First-principles data

[r2SCAN] actinium titanium oxide (Ac2Ti2O7) [Cmc21]: Bader partial charge averaged over Ac sites = 2.32 e, Bader partial charge averaged over Ti sites = 2.30 e, Bader partial charge averaged over O sites = -1.32 e
[r2SCAN+rVV10] uranium(IV) phosphite (U(HPO3)2) [P-3m1]: Bader partial charge averaged over U sites = 2.81 e, Bader partial charge averaged over H sites = -0.57 e, Bader partial charge averaged over P sites = 3.68 e, Bader partial charge averaged over O sites = -1.51 e
[r2SCAN] Ir3Te4Se2 [C2/m]: Bader partial charge averaged over Ir sites = -0.19 e, Bader partial charge averaged over Te sites = 0.21 e, Bader partial charge averaged over Se sites = -0.14 e
[r2SCAN+U+rVV10] lithium calcium manganese iodide (Li2CaMnI6) [R3]: Bader partial charge averaged over Li sites = 0.91 e, Bader partial charge averaged over Ca sites = 1.52 e, Bader partial charge averaged over Mn sites = 1.24 e, Bader partial charge averaged over I sites = -0.76 e
[r2SCAN+U] Cs2PdPu3O12 [R-3]: Bader partial charge averaged over Cs sites = 0.92 e, Bader partial charge averaged over Pd sites = 1.60 e, Bader partial charge averaged over Pu sites = 2.70 e, Bader partial charge averaged over O sites = -0.96 e
[r2SCAN] intermetallic Sc5Co4Al [P4/mmm]: Bader partial charge averaged over Sc sites = 1.41 e, Bader partial charge averaged over Co sites = -1.49 e, Bader partial charge averaged over Al sites = -1.11 e
[r2SCAN+U] magnesium zinc vanadium oxide (Mg14ZnVO16) [P4/mmm]: Bader partial charge averaged over Mg sites = 1.74 e, Bader partial charge averaged over Zn sites = 1.30 e, Bader partial charge averaged over V sites = 1.45 e, Bader partial charge averaged over O sites = -1.70 e
[r2SCAN+rVV10] BaCa3Pt [I4mm]: Bader partial charge averaged over Ba sites = 0.80 e, Bader partial charge averaged over Ca sites = 0.77 e, Bader partial charge averaged over Pt sites = -3.11 e
[r2SCAN] intermetallic AgZnAl6 [Amm2]: Bader partial charge averaged over Ag sites = -1.01 e, Bader partial charge averaged over Zn sites = -0.43 e, Bader partial charge averaged over Al sites = 0.24 e
[r2SCAN] strontium nickel gallium germanide (Sr2Ni3GaGe4) [P-4m2]: Bader partial charge averaged over Sr sites = 1.35 e, Bader partial charge averaged over Ni sites = -0.39 e, Bader partial charge averaged over Ga sites = 0.12 e, Bader partial charge averaged over Ge sites = -0.41 e
[r2SCAN+rVV10] barium aluminum sulfide (Ba3AlS5) [I4/mcm]: Bader partial charge averaged over Ba sites = 1.49 e, Bader partial charge averaged over Al sites = 2.35 e, Bader partial charge averaged over S sites = -1.37 e
[r2SCAN] Sc2FeZn [P4/mmm]: Bader partial charge averaged over Sc sites = 1.40 e, Bader partial charge averaged over Fe sites = -1.52 e, Bader partial charge averaged over Zn sites = -1.28 e